tetragonal Sn2ClF7 in P4mm | r2SCAN+rVV10 | εs: 6.6
Ca2Zr3O8 in Pm | r²SCAN | εs: 30.9
rhombohedral NaAgPb2F6 in R3 | r2SCAN+rVV10 | εs: 13.9
tetragonal Ca4SbAsO in I4mm | r2SCAN+rVV10 | εs: 17.9
orthorhombic RbPbSb in Imm2 | r2SCAN+rVV10 | εs: 21.7
monoclinic LiAlSiO4 in Pc | r²SCAN | εs: 5.1; vs measured: LiAlSiO4 (β-eucryptite): static permittivity 5.5 (ceramic, 99% dense, sintered with 3% Li2O-GeO2 glass)
trigonal Mg3O(CN2)2 in P-3m1 | r²SCAN | εs: 9.0
monoclinic Lu(OH)Cl2 in P21/m | r2SCAN+D4 | εs: 7.4
orthorhombic CsH4F5 in Fdd2 | r²SCAN | εs: 4.2
C5H7S2Cl in P21/m | r2SCAN+D4 | εs: 6.2
trigonal Be(BF4)F in P31c | r²SCAN | εs: 2.7
orthorhombic K2AgAuO4 in Immm | r²SCAN | εs: 6.3
hexagonal RbAcS2 in P63/mmc | HSE06 | εs: 11.0
AuMo2S4Br in Pmm2 | r2SCAN+rVV10 | εs: 9.3
AgAl5S8 in F-43m | r²SCAN | εs: 10.8
cubic Be2C in Fm-3m | r2SCAN+rVV10 | εs: 14.5
orthorhombic LiBF4 in Cmcm | r2SCAN+rVV10 | εs: 5.2
rhombohedral NiVCl6 in R3 | PBE+U+D3 | εs: 7.7
hexagonal MgW3N6 in P63/mmc | r²SCAN | εs: 13.4
hexagonal LiTaO2 in P63/mmc | r²SCAN | εs: 14.1